{"formula": "Ru2AlAs", "sg": "P4/mmm, tetragonal", "case": "99Ru Mössbauer effect", "xc": "r2SCAN", "isomer shift against Ru metal (Ru) [mm/s]": -0.57, "quadrupole coupling (Ru) [mm/s]": -0.42, "field gradient Vzz (Ru) [×10²¹ V/m²]": -5.38, "field gradient's asymmetry (Ru)": 0.33}
{"formula": "Ba2SrRuO6", "sg": "Fm-3m", "case": "99Ru Mössbauer spectrum", "xc": "r2SCAN", "isomer shift against Ru metal (Ru) [mm/s]": 0.38, "quadrupole coupling (Ru) [mm/s]": 0.00}
{"formula": "CoNi14Ru", "sg": "Amm2, orthorhombic", "case": "99Ru Mössbauer effect", "xc": "r2SCAN", "isomer shift against Ru metal (Ru) [mm/s]": 0.05, "quadrupole coupling (Ru) [mm/s]": 0.04, "field gradient Vzz (Ru) [×10²¹ V/m²]": 0.48, "field gradient's asymmetry (Ru)": 0.98}
{"formula": "Sc3Ru3Sn2Si", "sg": "P-62m, hexagonal", "case": "99Ru Mössbauer effect", "xc": "r2SCAN", "isomer shift against Ru metal (Ru) [mm/s]": -0.42, "quadrupole coupling (Ru) [mm/s]": 0.41, "field gradient Vzz (Ru) [×10²¹ V/m²]": 5.30, "field gradient's asymmetry (Ru)": 0.17}
{"formula": "SrScRuO6", "sg": "P312, trigonal", "case": "99Ru Mössbauer effect", "xc": "r2SCAN", "isomer shift against Ru metal (Ru) [mm/s]": 0.55, "quadrupole coupling (Ru) [mm/s]": -0.03, "field gradient Vzz (Ru) [×10²¹ V/m²]": -0.44, "field gradient's asymmetry (Ru)": 0.00}
{"formula": "Ti2Ta8Ru", "sg": "C2/m, monoclinic", "case": "99Ru Mössbauer effect", "xc": "r2SCAN", "isomer shift against Ru metal (Ru) [mm/s]": 0.07, "quadrupole coupling (Ru) [mm/s]": 0.08, "field gradient Vzz (Ru) [×10²¹ V/m²]": 1.02, "field gradient's asymmetry (Ru)": 0.66}
{"formula": "TaRuRh2", "sg": "P4/mmm, tetragonal", "case": "99Ru Mössbauer effect", "xc": "r2SCAN", "isomer shift against Ru metal (Ru) [mm/s]": -0.05, "quadrupole coupling (Ru) [mm/s]": -0.15, "field gradient Vzz (Ru) [×10²¹ V/m²]": -1.88, "field gradient's asymmetry (Ru)": 0.00}
{"formula": "MnPdRuO6", "sg": "C2/c, monoclinic", "case": "99Ru Mössbauer effect", "xc": "r2SCAN", "isomer shift against Ru metal (Ru) [mm/s]": 0.02, "quadrupole coupling (Ru) [mm/s]": 0.23, "field gradient Vzz (Ru) [×10²¹ V/m²]": 3.00, "field gradient's asymmetry (Ru)": 0.62}
{"formula": "La3Ni2Ru2P4", "sg": "P-3m1, trigonal", "case": "99Ru Mössbauer effect", "xc": "r2SCAN", "isomer shift against Ru metal (Ru) [mm/s]": -0.41, "quadrupole coupling (Ru) [mm/s]": -0.34, "field gradient Vzz (Ru) [×10²¹ V/m²]": -4.40, "field gradient's asymmetry (Ru)": 0.00}
{"formula": "Ta6MnRu", "sg": "I4/mmm", "case": "99Ru Mössbauer spectrum", "xc": "r2SCAN", "isomer shift against Ru metal (Ru) [mm/s]": 0.10, "quadrupole coupling (Ru) [mm/s]": -0.31, "field gradient Vzz (Ru) [×10²¹ V/m²]": -4.01, "field gradient's asymmetry (Ru)": 0.00}
{"formula": "Y3MgRu", "sg": "Fmmm, orthorhombic", "case": "99Ru Mössbauer effect", "xc": "r2SCAN", "isomer shift against Ru metal (Ru) [mm/s]": 0.14, "quadrupole coupling (Ru) [mm/s]": 0.85, "field gradient Vzz (Ru) [×10²¹ V/m²]": 11.0, "field gradient's asymmetry (Ru)": 0.80}
{"formula": "Tl2Zn3RuF12", "sg": "R-3m, rhombohedral", "case": "99Ru Mössbauer effect", "xc": "r2SCAN", "isomer shift against Ru metal (Ru) [mm/s]": -0.34, "quadrupole coupling (Ru) [mm/s]": -1.90, "field gradient Vzz (Ru) [×10²¹ V/m²]": -24.5, "field gradient's asymmetry (Ru)": 0.00}
{"formula": "RbRu(SO4)2", "sg": "C2/m", "case": "99Ru Mössbauer spectrum", "xc": "r2SCAN", "isomer shift against Ru metal (Ru) [mm/s]": -0.72, "quadrupole coupling (Ru) [mm/s]": -1.28, "field gradient Vzz (Ru) [×10²¹ V/m²]": -16.5, "field gradient's asymmetry (Ru)": 0.66}
{"formula": "PrRu2Al10", "sg": "Cmcm", "case": "99Ru Mössbauer spectrum", "xc": "r2SCAN", "isomer shift against Ru metal (Ru) [mm/s]": -0.35, "quadrupole coupling (Ru) [mm/s]": 0.18, "field gradient Vzz (Ru) [×10²¹ V/m²]": 2.32, "field gradient's asymmetry (Ru)": 0.24}
{"formula": "quadruple perovskite CaCu3Ru4O12", "case": "99Ru Mössbauer effect", "xc": "r2SCAN", "isomer shift against Ru metal (Ru) [mm/s]": -0.35, "quadrupole coupling (Ru) [mm/s]": 0.05, "field gradient Vzz (Ru) [×10²¹ V/m²]": 0.60, "field gradient's asymmetry (Ru)": 0.00}
{"formula": "GdPaRu2", "sg": "P4/mmm, tetragonal", "case": "99Ru Mössbauer effect", "xc": "r2SCAN", "isomer shift against Ru metal (Ru) [mm/s]": -0.02, "quadrupole coupling (Ru) [mm/s]": -0.13, "field gradient Vzz (Ru) [×10²¹ V/m²]": -1.69, "field gradient's asymmetry (Ru)": 0.00}
{"formula": "La3RuC4", "sg": "C2/m, monoclinic", "case": "99Ru Mössbauer effect", "xc": "r2SCAN", "isomer shift against Ru metal (Ru) [mm/s]": 0.03, "quadrupole coupling (Ru) [mm/s]": -1.72, "field gradient Vzz (Ru) [×10²¹ V/m²]": -22.2, "field gradient's asymmetry (Ru)": 0.04}
{"formula": "Hf3TiRu2", "sg": "P4/mmm, tetragonal", "case": "99Ru Mössbauer effect", "xc": "r2SCAN", "isomer shift against Ru metal (Ru) [mm/s]": -0.08, "quadrupole coupling (Ru) [mm/s]": -0.20, "field gradient Vzz (Ru) [×10²¹ V/m²]": -2.53, "field gradient's asymmetry (Ru)": 0.00}
{"formula": "C6H18O6P3RuS6", "sg": "C2/c", "case": "99Ru Mössbauer spectrum", "xc": "r2SCAN+rVV10", "isomer shift against Ru metal (Ru) [mm/s]": -0.59, "quadrupole coupling (Ru) [mm/s]": -1.31, "field gradient Vzz (Ru) [×10²¹ V/m²]": -16.9, "field gradient's asymmetry (Ru)": 0.03}
{"formula": "SrRuRhP2", "sg": "I-4m2, tetragonal", "case": "99Ru Mössbauer effect", "xc": "r2SCAN", "isomer shift against Ru metal (Ru) [mm/s]": -0.39, "quadrupole coupling (Ru) [mm/s]": 0.09, "field gradient Vzz (Ru) [×10²¹ V/m²]": 1.19, "field gradient's asymmetry (Ru)": 0.00}
{"formula": "Y3Ru2Sn3", "sg": "C2/m, monoclinic", "case": "99Ru Mössbauer effect", "xc": "r2SCAN", "isomer shift against Ru metal (Ru) [mm/s]": -0.32, "quadrupole coupling (Ru) [mm/s]": 1.22, "field gradient Vzz (Ru) [×10²¹ V/m²]": 15.8, "field gradient's asymmetry (Ru)": 0.61}
{"formula": "La4Co3RuSi4", "sg": "P-4m2, tetragonal", "case": "99Ru Mössbauer effect", "xc": "r2SCAN", "isomer shift against Ru metal (Ru) [mm/s]": -0.14, "quadrupole coupling (Ru) [mm/s]": 0.10, "field gradient Vzz (Ru) [×10²¹ V/m²]": 1.28, "field gradient's asymmetry (Ru)": 0.75}
{"formula": "CrRuF6", "sg": "R-3, rhombohedral", "case": "99Ru Mössbauer effect", "xc": "r2SCAN", "isomer shift against Ru metal (Ru) [mm/s]": -0.78, "quadrupole coupling (Ru) [mm/s]": 1.51, "field gradient Vzz (Ru) [×10²¹ V/m²]": 19.5, "field gradient's asymmetry (Ru)": 0.00}
{"formula": "LaRuGa4", "sg": "Cmcm, orthorhombic", "case": "99Ru Mössbauer effect", "xc": "r2SCAN", "isomer shift against Ru metal (Ru) [mm/s]": -0.33, "quadrupole coupling (Ru) [mm/s]": -0.37, "field gradient Vzz (Ru) [×10²¹ V/m²]": -4.83, "field gradient's asymmetry (Ru)": 0.48}
{"formula": "CoPtRuO6", "sg": "P-31c, trigonal", "case": "99Ru Mössbauer effect", "xc": "r2SCAN", "isomer shift against Ru metal (Ru) [mm/s]": 0.07, "quadrupole coupling (Ru) [mm/s]": 0.34, "field gradient Vzz (Ru) [×10²¹ V/m²]": 4.42, "field gradient's asymmetry (Ru)": 0.00}
{"formula": "RuIr5", "sg": "Cmmm, orthorhombic", "case": "99Ru Mössbauer effect", "xc": "r2SCAN", "isomer shift against Ru metal (Ru) [mm/s]": -0.19, "quadrupole coupling (Ru) [mm/s]": -0.05, "field gradient Vzz (Ru) [×10²¹ V/m²]": -0.70, "field gradient's asymmetry (Ru)": 0.36}
{"formula": "Ru4Rh4Pt", "sg": "I4/mmm", "case": "99Ru Mössbauer spectrum", "xc": "r2SCAN", "isomer shift against Ru metal (Ru) [mm/s]": -0.01, "quadrupole coupling (Ru) [mm/s]": -0.03, "field gradient Vzz (Ru) [×10²¹ V/m²]": -0.33, "field gradient's asymmetry (Ru)": 0.27}
{"formula": "Remeika phase La3Ru4Sn13", "case": "99Ru Mössbauer effect", "xc": "r2SCAN", "isomer shift against Ru metal (Ru) [mm/s]": -0.55, "quadrupole coupling (Ru) [mm/s]": 0.20, "field gradient Vzz (Ru) [×10²¹ V/m²]": 2.59, "field gradient's asymmetry (Ru)": 0.00}
{"formula": "Sc2RuSn2", "sg": "C2/m, monoclinic", "case": "99Ru Mössbauer effect", "xc": "r2SCAN", "isomer shift against Ru metal (Ru) [mm/s]": -0.28, "quadrupole coupling (Ru) [mm/s]": 0.50, "field gradient Vzz (Ru) [×10²¹ V/m²]": 6.44, "field gradient's asymmetry (Ru)": 0.00}
{"formula": "ZrRuIrIn", "sg": "F-43m", "case": "99Ru Mössbauer spectrum", "xc": "r2SCAN", "isomer shift against Ru metal (Ru) [mm/s]": -0.58, "quadrupole coupling (Ru) [mm/s]": 0.00}
{"formula": "Fe4RuIr3", "sg": "I4/mmm, tetragonal", "case": "99Ru Mössbauer effect", "xc": "r2SCAN", "isomer shift against Ru metal (Ru) [mm/s]": -0.24, "quadrupole coupling (Ru) [mm/s]": 0.01, "field gradient Vzz (Ru) [×10²¹ V/m²]": 0.093, "field gradient's asymmetry (Ru)": 0.00}
{"formula": "TmRu3B2", "sg": "P6/mmm, hexagonal", "case": "99Ru Mössbauer effect", "xc": "r2SCAN", "isomer shift against Ru metal (Ru) [mm/s]": -0.16, "quadrupole coupling (Ru) [mm/s]": -0.53, "field gradient Vzz (Ru) [×10²¹ V/m²]": -6.89, "field gradient's asymmetry (Ru)": 0.74}